Calculations on a neutral Al vacancy in Al2Fe (Fddd) (48-atom cell) with PBEsol+SOC (remark: doubtful: the moment doesn't fit the electron count, so bands are partly filled on this k-mesh) yield a net spin moment of the cell of 2.772 μB, a largest spin moment on one atom of 1.138 μB and a largest orbital moment on one atom, in size of 0.041 μB.
Calculations on CoCuSn4 (P4/mmm) with DFT (LDA) (remark: doubtful: it includes the strain energy of another functional's geometry) yield a formation energy of -0.08 eV per atom.
With hybrid DFT (HSE06), we obtain for a substitutional Mg impurity at the Ti site (site 1 of 6) in Magnéli phase Ti5O9 (1 in 10) (remark: doubtful: it includes the strain energy of another functional's geometry) a substitution energy of 0.18 eV.
Calculations on Ag3NiCo3Ru (P1) with PET-OMat-S (machine-learned potential) yield a shear modulus (Hill average) of 49.25 GPa, a Young's modulus (Hill average) of 132.2 GPa, a highest zone-centre vibration of the computed cell of 268.0 cm⁻¹, an energy of mixing from RuCo4Ag3 and RuNi4Ag3 in the Cm structure of -1.024 meV/atom, a Poisson's ratio (Hill average) of 0.342 and a longitudinal speed of sound in a polycrystal of 4.557 km/s.